tetragonal HfGeSi2O8 (space group I-4m2); MACE-MPA-0+D3(BJ) (machine-learned potential); volume: 10.1 A^3/atom